Simulation summary

gaseous SiF3(dmp), name: (3-dimethylaminopropyl)trifluorosilane / G0W0@ωB97X-D3(BJ)//ωB97X-D3(BJ) (remark: not checked against measurements) / BE of occupied level 23 (levels counted from the highest, degeneracies grouped) 21.3 eV / BE of occupied level 24 (levels counted from the highest, degeneracies grouped) 22.9 eV / BE of occupied level 25 (levels counted from the highest, degeneracies grouped) 23.7 eV / BE of occupied level 26 (levels counted from the highest, degeneracies grouped) 25.3 eV / BE of occupied level 27 (levels counted from the highest, degeneracies grouped) 29.6 eV / BE of occupied level 28 (levels counted from the highest, degeneracies grouped) 35.7 eV